According to DD-RSH-CAM, interstitial O in V2O5 [Pnma] has a (2+/4+) thermodynamic transition level above the valence band edge of 0.68 eV, a (2+/4+) thermodynamic transition level below the conduction band edge of 4.25 eV, a (1+/2+) thermodynamic transition level above the valence band edge of 3.00 eV, a (1+/2+) thermodynamic transition level below the conduction band edge of 1.92 eV, a (0/1+) thermodynamic transition level above the valence band edge of 3.60 eV and a (0/1+) thermodynamic transition level below the conduction band edge of 1.33 eV.
According to r²SCAN, the (121) surface plane of orthorhombic MgAlBO4 [No. 62] (top layer a half-occupied layer of O, then 3 O, from the bulk band edges) has an IP of 8.2 eV.
According to r2SCAN+U, the Mg–V antisite pair in orthorhombic MgV2O5 [No. 63] (charge: 0) has a ΔE for site exchange of a nearby atom pair of 0.80 eV.
At the r²SCAN level, the (10-10) surface of LuCuIn [P-62m] (ending in half a plane of LuCuIn over In) shows an electron work function of 4.0 eV.
At the HSE06 on a learned potential's paths level, lead vacancy (Vac_Pb) diffusion in tetragonal PZT 25/75 [No. 107] (ion charge: 2, path: the easiest) shows a barrier height for migration of 2.71 eV.
At the r²SCAN level, hole self-trapping in orthorhombic Bi2GeO5 [No. 36] shows a trapping energy of 0.38 eV, an energy level above the valence band maximum of 1.16 eV and a strain energy of the distorted lattice of 0.78 eV.
According to r2SCAN+rVV10, the (01-111) surface plane of rhombohedral bismuth telluride [No. 166] (top layer Te (out of BiTe), then Bi (out of BiTe) and Te) has a surface energy γ of 0.3 J m⁻².
At the r2SCAN with HSE06 band edges level, As on Al's site in wurtzite AlN [P63mc] shows a ZPL for capture of a valence-band hole (initial charge state 0) of 3.12 eV, a lattice relaxation energy for hole capture by the 0 charge state of 1.26 eV, an avg. phonon energy (h⁺ capture at q = 0) of 57 meV, a lower bound to the Huang-Rhys S factor for hole capture at a centre in charge state 0 of 22.0, a classical barrier ΔE_b for non-radiative hole capture in the 0 charge state of 0.69 eV and a free-to-bound emission peak (radiative hole capture, initial q = 0) of 1.86 eV.